surface reaction AlH(ads) → Al(ads) + H(ads) on Ru(0001); RPBE//rev-vdW-DF2; activation barrier from the adsorbed reactant: 0.04 eV
surface reaction CCHO_ads → CCO_ads + H_ads on single-crystal Mo(321); optB88-vdW//rev-vdW-DF2 (remark: the same calculation in rev-vdW-DF2 missed its lab check); activation barrier from the adsorbed reactant: 0.90 eV